NbW3CN3 [Amm2] was studied in optPBE-vdW, where its density of states within about 0.2 eV of the Fermi level equals 0.382 states/eV per atom. Within LDA (VWN), Nb3Te2 [I4/mmm] (+2% isotropic strain within the (001) plane) is found to have a density of states within about 0.2 eV of the Fermi level of 0.560 states/eV per atom.